DFT results

| formula | symmetry | system | method | remark | result | observed |
|---|---|---|---|---|---|---|
| manganese iron titanium oxide (MnFeTi2O6) | R3, rhombohedral | - | PBEsol | not the ground state | largest spin moment on one atom 3.799 μB | - |
| WSSe | - | Bi substituting for S in a sheet, 1 in 12 | PBE | - | largest spin moment on one atom 0.147 μB | - |
| Cr1 Ge1 Te3 | - | two-dimensional crystal | PBE+U | - | largest spin moment on one atom 3.414 μB | - |
| Fe2AlO4 spinel | Fd-3m, cubic | - | PBEsol | - | largest spin moment on one atom 3.822 μB | - |
| MnTe (manganese telluride) | P-3m1, trigonal | - | HSE06 | - | largest spin moment on one atom 4.347 μB | MnTe (NiAs type, P63/mmc): ordered moment = 5 μB (for Mn) |
| VCr2O6 | P42/mnm | - | LDA+U | - | largest spin moment on one atom 2.525 μB | - |
| CaMgNi4O8 | I-4 | - | PBE | - | largest spin moment on one atom 0.724 μB; energy of mixing from MgNi2O4 and CaNi2O4 in the I41/a structure 14.57 meV/atom | - |
| MnIn2O4 | Fd-3m | - | PBEsol | not the ground state | largest spin moment on one atom 4.299 μB | - |
| MnO (manganese(II) oxide) | R-3m, rhombohedral | - | PBEsol+U | - | largest spin moment on one atom 4.509 μB | ordered moment = 4.7 μB (NaCl type, rhombohedrally distorted, for Mn) |
| calcite-type FeBO3 | R-3c | - | LDA | - | largest spin moment on one atom 3.986 μB | ordered moment = 4.7 μB (for Fe, 77 K) |
| CrSiTe3 (chromium silicon telluride) | R-3, rhombohedral | two-dimensional crystal, 1-layer slab | HSE06 | - | largest spin moment on one atom 3.419 μB | - |
| potassium nickel oxide (K2NiO2) | I4/mmm, tetragonal | -1% biaxial strain in the (001) plane | PW91 | - | largest spin moment on one atom 1.264 μB | - |